RPBE on rescaled r2SCAN geometries gives TaN (Fm-3m) (remark: not checked against measurements) a bulk ballistic conductance per unit area along [11̄0] at 300 K of 1.62 ×10¹⁵ S/m².
RPBE on rescaled r2SCAN geometries predicts that Os2Al3 (I4/mmm) (remark: not checked against measurements) has a bulk ballistic conductance per unit area along [11̄1̄] at 300 K of 0.299 ×10¹⁵ S/m².